Crystal  Space group  System  Functional  Result
anti-NiAs-type niobium mononitride  -  F replacing N, 5.56% F doping  PBEsol  DOS within ~0.4 eV of EF 0.271 states/eV per atom
monoclinic ZrWMoS6  Cm  atomically thin sheet, 1L nanosheet  HSE06+D3  electron affinity 5.72 eV